rigid-ion Morse (force field) run on GeSiO4 in Cmmm, -1% biaxial strain in the (001) plane finished: energy relative to the unstrained cell = 2.715 meV/atom, mean in-plane stress, positive in tension = -5.035 GPa
hybrid DFT (HSE06) run on Pb2ZrTiO6 in P4mm, +2.4% biaxial strain in the (001) plane finished: theoretical band gap = 3.00 eV